wurtzite BP (P63mc) by mBEEF → CBM effective mass 0.35 m0; vs lab value: BP (zincblende, F-43m): electron mass = 0.67 m_e (300 K)
PdTeI$_{2}$ (P2$_{1}$/m, No. 11), [100]–[010] shear strain: +1.5% by r²SCAN+D3(BJ) → energy relative to the unstrained structure 0.338 meV atom⁻¹, τ 0.241 GPa
MgB$_{2}$GeO$_{6}$ (R$\bar{3}$, No. 148), [1$\bar{1}$00]–[0001] shear strain: +3% by TPSS → hole effective mass (harmonic mean over directions) 1.482 m0, energy relative to the unstrained structure 1.750 meV atom⁻¹, τ 2.122 GPa
C$_{9}$H$_{8}$BrNO$_{2}$ (P$\bar{1}$, No. 2), 4 GPa by MS0 → computed band gap 1.85 eV
Hf$_{2}$NbSe$_{2}$Te$_{4}$ (P3m1, No. 156) by r²SCAN+D3(BJ) → cell volume per atom 27.4 Å^3/atom
TiCoCu (I4mm), at 7.5 GPa by AM05 → magnetization M 0.00 μ_B/atom
YNbN$_{2}$ (P$\bar{6}$m2, No. 187) by r²SCAN → cell volume per atom 12.3 Å^3/atom
SrMnWO$_{6}$ (P312, No. 149) by DD-RSH-CAM → maximum local spin moment 3.263 μ_B
BeCu$_{2}$PbSe$_{4}$ (C2, No. 5) by PBEsol+D3(BJ) → DOS within ~0.4 eV of E$_{F}$ 0.404 states/eV per atom
SnSTe (Cm, No. 8) by DFT-LDA (remark: doubtful: it includes the strain energy of another functional's geometry) → E$_{form}$ -0.17 eV per atom
La$_{2}$PdCuSi$_{4}$ (Amm2, No. 38) by MACE-MPA-0 (machine-learned potential) (remark: without LO-TO splitting) → highest phonon wavenumber at q = 0 (without LO–TO splitting) 343 cm^-1
BaLaFeTaO6 (Cm) by TPSS → maximum local spin moment 0.068 μ_B
PbSi$_{8}$C (R3m, No. 160) by rVV10 (remark: doubtful: it includes the strain energy of another functional's geometry) → E$_{form}$ 0.38 eV per atom
TiRuSi (Pnma), -3% biaxial strain in the (001) plane by mBEEF → DOS within ~0.4 eV of E$_{F}$ 0.440 states/eV per atom
PbHg$_{3}$SSe$_{3}$ (P3m1, No. 156), biaxially strained by -4.5% in the (0001) plane by PBE0 (remark: doubtful) → computed direct gap E$_{g}$,dir 1.252 eV
B$_{2}$AsBi (R3m, No. 160), -2% axial strain in the [11$\bar{2}$0] direction by r²SCAN → lattice constant a 3.632 Å, c-axis length 35.82 Å, density ρ 7.532 g/cm³, average nearest-neighbor distance ⟨d$_{NN}$⟩ 2.148 Å, shortest Bi nearest-neighbour distance 2.262 Å, longest center-to-vertex distance in the Bi coordination polyhedron 2.396 Å
PtPdAuGa (P4mm, No. 99) by r²SCAN → elastic tensor component C$_{13}$ 161.5 GPa, elastic tensor component C$_{33}$ 213.6 GPa, elastic tensor component C$_{44}$ 57.93 GPa, polycrystalline Poisson's ratio ν (Hill average) 0.388, longitudinal sound speed in the polycrystalline material 3.936 km s⁻¹, aggregate shear-wave velocity V$_{S}$ 1.686 km s⁻¹
RuB (P-6m2), +1.6% uniaxial strain along [11-20], other dimensions held by PET-OMAD-S (machine-learned potential) → energy relative to the unstrained structure 3.620 meV atom⁻¹, uniaxial tensile stress (negative in compression) 7.337 GPa
Na$_{5}$H$_{4}$F (R$\bar{3}$m, No. 166), biaxially strained by -0.5% in the (0001) plane by r²SCAN → cell volume per atom 13.1 Å^3/atom
Te₂SeSO₈ (No. 8), +1% uniaxial strain along [010] by r²SCAN → computed direct gap E$_{g}$,dir 3.382 eV
Pb$_{2}$Sn$_{2}$HgS$_{5}$ (Cm, No. 8), biaxially strained by +1.5% in the (001) plane, cell otherwise fixed by HSE → computed band gap 1.04 eV
In3Bi3Te5Se (Cm) by DFT-LDA → computed direct gap E$_{g}$,dir 0.569 eV
Pb$_{3}$SSe$_{2}$ (P$\bar{3}$m1, No. 164) by GGA-PBEsol → elastic tensor component C$_{44}$ 49.30 GPa, polycrystalline Poisson's ratio ν (Hill average) 0.265, longitudinal sound speed in the polycrystalline material 3.446 km s⁻¹, aggregate shear-wave velocity V$_{S}$ 1.948 km s⁻¹, elastic-constant Debye temperature T$_{D}$ 214.1 K
Pb$_{5}$S$_{2}$SeTe$_{2}$ (I4mm, No. 107), 1 GPa by r²SCAN → hole effective mass (harmonic mean over directions) 0.232 m0